Simulation summary

r2SCAN+rVV10 run on Ba3P14 in No. 2 finished: density = 3.19 g/cm³, cohesive energy = 3.87 eV/atom
the Wannier-Mott model (on r2SCAN's masses and permittivity) run on KLi2P in No. 59 finished: computed binding energy of the exciton that the optical gap counts = 0.11 eV